{"compound": "reaction TaBr* + H* → Ta* + HBr* on N-terminated ε-TaN(10-11)", "method": "r²SCAN+rVV10//rev-vdW-DF2", "remark": "the same calculation in rev-vdW-DF2 missed its lab check; a much lower path may exist; no saddle, and the path may rise further", "energy of the proposed path's top above the separately adsorbed reactants [eV]": 4.45}
{"compound": "pristine p(2×2)-reconstructed Si(100) with buckled dimers", "system": "Co atom (bonded to 3 C and N, and to Si of the surface) of intact adsorbed Co(CO)3(NO), 0.85 nm⁻² coverage", "method": "r²SCAN ΔSCF on r²SCAN+rVV10 geometries", "remark": "not checked against measurements; less sure for a transition metal in a compound", "core-level Co 2p3/2 binding-energy shift (relative to Co bonded to N and 3 C in gaseous Co(CO)3(NO)) [eV]": -2.50, "initial-state part of the Co 2p3/2 shift (relative to Co bonded to N and 3 C in gaseous Co(CO)3(NO)) [eV]": -0.07, "final-state (screening) part of the Co 2p3/2 shift (relative to Co bonded to N and 3 C in gaseous Co(CO)3(NO)) [eV]": -2.43}
{"compound": "bare CoSi2(111) slab whose topmost trilayer is Si–Co–Si", "system": "Zr atom (in Cl3Zr; bonded to 3 Cl, and to 4 Si and 3 Co of the surface) of reacted ZrCl4 (split into Cl3Zr (on Co and Si) and Cl (on Co and Si)), 0.91 nm⁻² coverage", "method": "RPBE ΔSCF on r²SCAN+rVV10 geometries", "remark": "not checked against measurements; other products may be lower; less sure for a transition metal in a compound", "core-level Zr 3d5/2 binding-energy shift (relative to Zr bonded to 4 Cl in gaseous ZrCl4, after adding the adsorbate-free surface's work function) [eV]": -3.81}
{"compound": "Ta", "space_group": "Im-3m, #229", "system": "substitutional molybdenum impurity", "method": "RPBE + defect scattering theory", "remark": "spin-orbit coupling would change it", "residual resistivity in the dilute limit [μΩ cm per at.%]": 0.893}
{"compound": "the aqueous oxidation of the Ge-H bond of GeH(GeH3)F-H (a cluster model of germanium) by H2O2", "system": "3 further explicit waters, etchant at 1 mol/L, multistep oxidation", "method": "r²SCAN-D4/SMD//B3LYP-D4", "remark": "this method missed its lab check; ωB97M-V's barriers for Ge and SiGe are far above those from measured etch rates", "Gibbs energy barrier at 25 °C (largest rise from the reactants or any minimum reached first) [kJ/mol]": 101.1, "log10 of the Eyring rate per bond in s⁻¹ (25 °C, 1 mol/L of etchant)": -4.9}
{"compound": "bare anatase TiO2(001)", "system": "etch step CH3Cl(g) → CH3 (on 1 O) + Cl (on 1 Ti) (CH3Cl breaking its C-Cl bond), 1.28 nm² cell", "method": "r²SCAN+rVV10", "Bader charge of the reacting Ti atom at the transition state [e]": 2.29, "Bader charge of the reacting O atom at the transition state [e]": -1.08, "Bader charge of the reacting C atom at the transition state [e]": 0.13, "Bader charge of the reacting Cl atom at the transition state [e]": -0.50}
{"compound": "polar orthorhombic (Pca21) Hf0.5Zr0.5O2 with Ga on 6.25% of the cation sites and compensating vacancies on 1.56% of the O sites", "system": "coherently strained (001) film, -3% biaxial, disorder represented by one Hf15Zr15Ga2O63 quasirandom cell, single ferroelectric domain, 1-axis long, 3-axis parallel to the fluorite-referenced polarization", "method": "r²SCAN+rVV10", "clamped-ion elastic constant C33 [GPa]": 473}
{"compound": "ScF3(100) at its fivefold site", "system": "reaction Sc* + 3 F* + 3 SiCl4(g) → Sc vacancy + ScCl3(g) + 3 SiFCl3(g) at a top Sc atom (originally bonded to 5 F), 1.62 nm² cell", "method": "RPBE//r²SCAN+rVV10", "remark": "r2SCAN+rVV10 missed its lab check on which materials etch; the vacancy's form may be peculiar to r2SCAN+rVV10", "overall reaction energy per atom removed [eV]": 3.76}
{"compound": "β-Si3N4(0001) slab terminated by 6.0 NH2 and 6.0 NH per square nanometer of surface", "system": "F atom (bonded to Ta; accepting an H bond from N; one of 5 alike) of intact adsorbed TaF5, 0.67 nm⁻² coverage", "method": "PBEsol ΔSCF on r²SCAN+rVV10 geometries", "remark": "not checked against measurements", "core-level F 1s binding-energy shift (relative to F bonded to Ta in gaseous TaF5, 1.88 Å from its heavy neighbour) [eV]": -2.97}
{"compound": "Ir/1H-MoSe2 monolayer with one upper-face Se monovacancy (one Ir atom, no substrate)", "system": "at the highest point of the minimum-energy path through the sheet", "method": "r²SCAN+rVV10", "height above the sheet's mid-plane [Å]": -1.58, "Bader charge of Ir [e]": -0.23, "Hirshfeld moment of Ir [μB]": 0.02, "net spin moment [μB]": 1, "shortest Ir-Mo distance [Å]": 2.22, "shortest Ir-Se distance [Å]": 2.33}
{"compound": "low-density amorphous structure of InGaZnO4 at 5.53 grams per cubic centimetre", "system": "In atom (bonded to 5 O; 3.93 Å from the defect) at an O vacancy holding one H (charge -1; as H on metal; the missing O was bonded to 3 In and 1 Ga; nearest metals Zn at 1.4 Å, In at 1.8 Å, In at 2.3 Å, Ga at 3.0 Å and Ga at 3.5 Å)", "method": "DFT (r2SCAN)", "remark": "not checked against measurements; a learned potential made the glass; metals trap two of the electrons, and in HSE06 such forms are almost never as stable as charge +1; includes a lasting rearrangement of the glass; without the cell's charged background, about 0.2 eV higher per unit of positive charge; with the core hole its sign may differ", "initial-state In 1s binding-energy shift (relative to its element's mean in the defect-free film) [eV]": 0.30, "initial-state In 1s binding-energy shift (relative to the same atom without the defect) [eV]": 0.03}
{"compound": "amorphous SiO2 surface bearing 4.1 OH groups per nm²", "system": "reaction O-H* + Ru(EtCp)2 → O-Ru(EtCp)* + EtCpH (Ru(EtCp)2 = bis(ethylcyclopentadienyl)ruthenium) at a full inhibitor layer of butyl(dimethylamino)dimethylsilane (bound by SiMe2(nBu)(NMe2) + H* → SiC6H15* + C2H7N; 2.1 per nm²), in-plane cell area 1.45 nm², pressure of the gas 10 Pa", "method": "transition-state theory on rev-vdW-DF2//r²SCAN+rVV10", "remark": "not checked against measurements; an unconfirmed saddle; one patch of a glass that a learned potential made; the slab has a lower form; with estimated vibrations", "Arrhenius activation energy of the reaction from the adsorbed state (250 °C) [eV]": 2.64, "log10 of the rate constant of the reaction from the adsorbed state in s⁻¹ (250 °C)": -14.4, "log10 of the reverse rate constant in s⁻¹ (250 °C)": 8.6, "log10 of the reaction probability per collision (250 °C)": -27.1}
{"compound": "SiH3 surface species on the mixed Ni–Si termination of NiSi(111) with cyclopentadienyl (Cp) preadsorbed at an areal density of 1.9 nm⁻²", "system": "A = 1.54 nm²", "method": "rev-vdW-DF2", "shortest bond from adsorbate Si to surface Si [Å]": 2.36, "Si-H bond length within the adsorbate [Å]": 1.50}
{"compound": "an O vacancy in amorphous In-Ga-Zn oxide (In:Ga:Zn = 2:1:3)", "system": "162-atom sample no. 5", "method": "HISS", "remark": "a learned potential made the glass; not checked against measurements", "transition level below conduction band (+2/0, between each charge's most stable site) [eV]": -0.02}
{"compound": "an O vacancy with added H near the interface of SiO2 on the polar faces of 4H-SiC", "system": "0.9 Å into the amorphous SiO2 from interface 1, the Si face, (0001), of 4H-SiC against SiO2", "method": "TASK", "remark": "one site in one model; the passivant doesn't stay bonded at the defect; the same calculation in HSE06 missed its lab check", "transition level above valence band of 4H-SiC (+1/0) [eV]": 1.48, "transition level above valence band of 4H-SiC (0/-1) [eV]": 2.23}
{"compound": "TiN(100), N/Ti-terminated: cyclo[CH2CH2CH2CH2CH2]* → cyclo[CH2CH2CH2CH2CH]* + H*", "method": "RPBE//rev-vdW-DF2", "energy of the transition state relative to the gas-phase reactant [eV]": 1.96}